DFT results

Compound; Space group; Theory; Magnetic moment [Bohr magnetons per atom]
KCa7GaSn6Te7O42; P3; r2SCAN+rVV10; 0.00